Simulation summary

formula & space group & functional & mixing enthalpy with respect to Immm LaSe$_2$ and Immm LaS$_2$ [meV per atom] \\
\hline
monoclinic LaSeS & Cm & DFT-r2SCAN & 16.29 \\